Simulation summary

compound	method	remark	log10(k_1/s⁻¹), forward step, T = 200 °C	log10(k_1/s⁻¹), forward step, T = 300 °C	log10(k_1/s⁻¹), forward step, T = 400 °C
transfer of the cyclo-C(CH2)CHCHCHCH ligand from the Rh adatom of Rh(cyclo-C(CH2)CHCHCHCH)* to the Rh(100) surface	harmonic transition-state theory on r2SCAN+rVV10//rev-vdW-DF2	the same calculation in rev-vdW-DF2 missed its lab check on barriers; an adsorbate's ring lies on the surface, and has nearly left its metal	5.6	6.8	7.6